Simulation summary

With rev-vdW-DF2, we obtain for the elementary step Ir(acac)(CO)2(ads) → Ir(CO)2(ads) + acac(ads) on CH3-precovered Ir(211) (6.6 CH3/nm²) (1.82 nm² cell, acac: acetylacetonate) a length of the breaking Ir-O bond in the transition state of 2.54 Å, a ν‡ (magnitude of the imaginary frequency, fixed slab) of 83 cm⁻¹, a total net Bader charge of the adsorbed species in the TS geometry of -0.44 e and a ZPVE correction to the forward barrier height of -0.02 eV.